Within r2SCAN+SOC, Sr2SnPbSi [Pm] is found to have an atomic volume of 31.2 Å³/atom.

Within MACE-MPA-0 (machine-learned potential), Sn2Si7C [R3m] (biaxial ε_∥ = +1.5%, (0001) plane) is found to have an atomic volume of 21.5 Å³/atom.